DFT results

DFT (r2SCAN) predicts that a V_Pt^0 center (next to 6 La and 1 Ru) in intermetallic La6RuPt2Pd [#146] (supercell of 30 atoms) has a mean radial displacement of the defect's first coordination shell (positive outward) of 0.000 angstrom and a largest atomic shift in the host crystal of 0.094 angstrom.
DFT (r2SCAN) predicts that a V_Si^0 center (3-fold site) in Sc3Cu4Si4 (scandium copper silicide) [#12] (supercell of 33 atoms) has a mean radial displacement of the defect's first coordination shell (positive outward) of 0.068 angstrom and a largest atomic shift in the host crystal of 0.165 angstrom.